DFT results

In3Au2P5 (space group C2/m) was studied in DFT (r2SCAN), where its average distance between P and its 6 nearest neighbours equals 2.690 Å.
Within DFT (PBEsol), ordered LaP0.8Sb0.2 (space group C2/m) is found to have an average distance between P and its 6 nearest neighbours of 3.007 Å.
Within hybrid DFT (HSE06), ordered Cs0.5Rb0.5Na2As0.75P0.25 (space group Fmm2) is found to have an average distance between P and its 6 nearest neighbours of 2.953 Å.
Within DFT (r2SCAN), MgNi6As2P2 (space group Amm2) is found to have an average distance between P and its 6 nearest neighbours of 2.304 Å.